Relaxed structures from a DFT study of the aqueous cleavage of the Si-N bond of SiF3-NHSiH3 (a cluster model of silicon nitride) by water; no further explicit waters

They can include metastable forms and fragments. Learned potentials proposed many of the starting structures.

The reactants' complex (3 F, 6 H, 1 N, 1 O and 2 Si atoms, singlet), relaxed in B3LYP-D4 in a continuum of water:
13
pbc="F F F"
F -0.492 0.117 -2.207
Si -0.205 0.803 -0.769
F -1.576 1.598 -0.548
F 0.932 1.859 -1.157
N 0.165 -0.521 0.188
Si 0.125 -2.217 -0.243
O 0.268 1.953 1.387
H 0.462 -0.322 1.143
H 0.405 -2.97 1
H 1.147 -2.545 -1.267
H -1.205 -2.594 -0.777
H 0.457 2.895 1.247
H -0.481 1.944 2.004

The products' complex (3 F, 6 H, 1 N, 1 O and 2 Si atoms, singlet), relaxed in B3LYP-D4 in a continuum of water:
13
pbc="F F F"
F -1.3 2.18 -2.536
Si -0.706 1.998 -1.051
F -0.689 3.506 -0.486
F 0.854 1.688 -1.314
N -0.477 -1.219 0.911
Si 1.29 -1.383 0.489
O -1.436 0.96 -0.161
H -0.639 -1.162 1.926
H 1.936 -0.175 1.033
H 1.338 -1.452 -0.982
H 1.772 -2.62 1.131
H -0.902 -0.31 0.468
H -1.041 -2.011 0.573

An intermediate (3 F, 6 H, 1 N, 1 O and 2 Si atoms, singlet), relaxed in B3LYP-D4 in a continuum of water:
13
pbc="F F F"
F -0.987 1.321 1.762
Si -0.919 1.178 0.167
F -2.406 1.695 -0.219
F -0.051 2.384 -0.435
N -0.862 -0.344 -0.539
Si 0.315 -1.633 -0.631
O 1.311 0.527 0.803
H -1.733 -0.57 -1.025
H -0.37 -2.69 -1.418
H 1.547 -1.247 -1.355
H 0.664 -2.199 0.692
H 1.471 0.498 1.76
H 2.02 1.08 0.437

An intermediate (3 F, 6 H, 1 N, 1 O and 2 Si atoms, singlet), relaxed in B3LYP-D4 in a continuum of water:
13
pbc="F F F"
F 1.087 1.577 0.717
Si 0.993 0.714 -0.661
F 0.406 1.529 -1.943
F 2.568 1.081 -1.071
N -0.869 0.329 -0.17
Si -1.146 -0.863 1.174
O 1.212 -0.919 -0.687
H -1.353 -0.006 -1.014
H -1.199 -2.202 0.562
H -0.039 -0.725 2.138
H -2.438 -0.51 1.799
H -1.33 1.222 0.048
H 2.109 -1.226 -0.893
